reaction Ni(CH2CHCH2)(Cp)* → Ni(CH2CHCH)(Cp)* + H* on Si-terminated NiSi2(111) precovered with 5.2 I per nm², surface cell area 1.15 nm² / harmonic transition-state theory on r2SCAN+rVV10//rev-vdW-DF2 (remark: the same calculation in rev-vdW-DF2 missed its lab check on clean surfaces' barriers; the barrier may be too high, as the path starts above the reactants' lowest state; the barrier may be too low, as DFT didn't follow the whole path; any barrier to entering the layer is left out; may be too fast, as any rise to the separated fragments isn't counted) / log₁₀ of the reaction probability per gas-surface collision at 300 °C, without blocking by the layer -2.0
α-cristobalite SiO2(101) surface with 4.9 single silanol groups per nm², band of the O-H stretch of OH bonded to Hf (mixed with the O-H stretch of OH bonded to Hf and In; one mode per cell) at the reacting site after the step Hf-O-H* + InMe3 → Hf-O-InMe2* + CH4 (earlier: HfCl4 binds at O-H and loses Cl as HCl, then H2O replaces the grafted group's Cl with OH, releasing HCl (three times)), cell area 1.6 nm² / r2SCAN+rVV10 (remark: such values missed their lab check in r2SCAN+rVV10; the product may have lower forms) / wave number (harmonic) 3856 cm^-1 / ν_anh (Morse estimate) 3670 cm^-1 / harmonic vibrational frequency upon H-to-D isotopic substitution 2809 cm^-1
amorphous InGaZnO_x (In/Ga/Zn molar ratio 3/1/1), O atom (bonded to 1 In, 1 Ga and 2 Zn at 1.85 to 2.24 Å), defect-free, melt-quenched sample 5 / r2SCAN with semicore states (remark: such values missed their lab check; a learned potential made the glass) / electric quadrupole coupling constant C_Q of the O-17 nucleus -2.57 MHz
bare anatase TiO2(101), Mo atom (bonded to 6 F, and to O of the surface) of intact adsorbed MoF6, coverage 0.86 per nm² / r2SCAN ΔSCF on r2SCAN+rVV10 geometries (remark: not checked against measurements; at best metastable, as a reacted form is lower; less sure for a transition metal in a compound) / initial-state term of ΔEB(Mo 3d5/2) relative to Mo attached to 6 F in MoF6 gas -0.81 eV
amorphous InGaZnO_x (In/Ga/Zn molar ratio 2/3/1), Ga atom (bonded to 6 O; to 4 O without the defect; 2.60 Å from the defect) at interstitial H (charge -1; as a hydroxyl; nearest metals Zn at 2.3 Å, Zn at 2.4 Å, In at 2.6 Å, Ga at 2.6 Å and Ga at 2.7 Å) / HSE06 on r2SCAN geometries (remark: such values missed their lab check; a learned potential made the glass; metals trap two of the electrons, and in HSE06 such forms are almost never as stable as charge +1; includes a lasting rearrangement of the glass) / ⁷¹Ga QCC (C_Q) -9.3 MHz
GaN (gallium(III) nitride), defect pair of a substitutional Be impurity at the Ga site and a substitutional Ca impurity at the Ga site, charge -1, spin 1/2, about C1 symmetry, nucleus: Be with 4 N at 1.79 to 1.81 Å, part of the defect, 1.8 Å from the atom with the most spin / r2SCAN on HSE06 geometries / isotropic ⁹Be HFCC a_iso 5.07 MHz / axial hyperfine constant (A∥ − a_iso)/2 of the ⁹Be nucleus -0.91 MHz / CQ(⁹Be) 0.33 MHz / net unpaired spin inside the atomic Voronoi polyhedron -0.009 electrons
gaseous Mg(NEt2)(OH), name: (diethylamido)(hydroxo)magnesium / binary-encounter-Bethe (BEB) theory on G0W0 levels//ωB97X-D3(BJ) (remark: this method missed its lab check) / peak electron-impact total ionization cross section (TICS) 19.5 Å²
amorphous In-Zn-O with In:Zn = 2:1, Zn atom (bonded to 3 O; to 4 O without the defect; 2.39 Å from the defect) at an O vacancy with one H 3.1 Å away (charge -1; as H on metal; the missing O was bonded to 3 In; the metals nearest to the vacant site are In at 1.5 Å, In at 2.1 Å, In at 2.4 Å, Zn at 2.4 Å and In at 3.6 Å) / HSE06 on r2SCAN geometries (remark: such values missed their lab check; a learned potential made the glass; it may ionize in a larger cell; metals trap two of the electrons, and in HSE06 such forms are almost never as stable as charge +1; includes a lasting rearrangement of the glass) / C_Q(⁶⁷Zn) 46.5 MHz
pristine (10-10) surface of wurtzite ZnO, ordered monolayer of the thiol C11H24S (R-SH → RS* + H*, R = undecyl, H* on a surface anion), grafting density 4.47 molecules/nm², 3 per simulation cell / rev-vdW-DF2 (remark: this kind of calculation missed its lab check; such tilts were far too large) / average angle between the molecular tails and the surface normal 38 deg
amorphous In-Zn oxide (In:Zn = 5:1), In atom (bonded to 5 O; 3.75 Å from the defect) at interstitial H (charge +1; as a hydroxyl; nearest metals In at 2.6 Å, In at 2.7 Å, In at 2.8 Å, In at 2.9 Å and In at 3.1 Å) / r2SCAN (remark: not checked against measurements; a learned potential made the glass; without the cell's charged background, about 0.2 eV higher per unit of positive charge; with the core hole its sign may differ) / In 1s binding energy shift in the initial-state approximation, relative to the In mean in the pristine film -0.07 eV / defect-induced initial-state shift in the In 1s binding energy of the same atom -0.01 eV
amorphous Ga-Zn-O with Ga:Zn = 1:2, O atom (bonded to 1 Ga and 2 Zn; 2.99 Å from the defect) at an O vacancy (charge +2; the missing O was bonded to 1 Ga and 2 Zn; nearest metals Zn at 2.4 Å, Ga at 2.4 Å, Zn at 3.0 Å, Zn at 3.2 Å and Zn at 3.5 Å) / HSE06 on r2SCAN geometries (remark: such values missed their lab check; a learned potential made the glass) / electric quadrupole coupling constant C_Q of the O-17 nucleus 5.94 MHz
pristine Ta(110), ordered monolayer of the alkyne C6H10 (R-C≡CH → RCC* + ½ H2, R = butyl) / r2SCAN+rVV10 on rev-vdW-DF2 geometries (remark: this kind of calculation missed its lab check) / surface coverage that minimizes the energy per molecule (out of 3.72, 4.35 and 5.21) 4.35 molecules/nm²